[r²SCAN] CaMg₅InGa (C2/c): formation energy per atom = -0.19 eV/atom
[r²SCAN] PtCuAl₂ (Cmme): formation energy per atom = -0.66 eV/atom
[PBEsol] CdHg₂ZnTe₄ (R3m): formation energy per atom = -0.25 eV/atom
[rev-vdW-DF2] Mn₂IrNi₃Ga₂ (P4̄m2) (remark: doubtful: it includes the strain energy of another functional's geometry): formation energy per atom = -0.28 eV/atom